We ran r²SCAN+rVV10 on a polar orthorhombic Hf₀.₅Zr₀.₅O₂(001) thin film (space group Pca2_1) with tungsten (001) top and bottom electrodes shorted together (8 cation planes thick, ordered alloy, bcc W strained to fit the film, abrupt single-domain model, polarization counted from cubic fluorite, at the interface that the polarization points toward) (remark: not checked against measurements; the electrode is strained by up to 5.2%) and found that its number of contacts per unit area between film Hf and electrode W atoms is 15.1 per nm², its minimum d(Hf–W) across the interface (film Hf, electrode W) is 2.93 Å and its mean contact distance d(Hf_film–W_electrode) is 3.35 Å.